We ran r²SCAN+rVV10 with HSE06 band edges on Sn substituting for Sb in ScSbTe₃ (#62) (in the growth that favours it most) and found that its midgap formation energy is -0.09 eV.
When Ba₂VO(PO₄)₂ (20-1) (#15) (terminated by a half-occupied layer of Ba₂O₂, with OP, 2 O, VO, 2 O, OP, Ba₂O₂ and OP beneath) is calculated with r²SCAN+U, the position of filled surface states above the valence band edge is 0.22 eV and the scalar surface stress ½ Tr f (positive if tensile) is -0.2 N/m.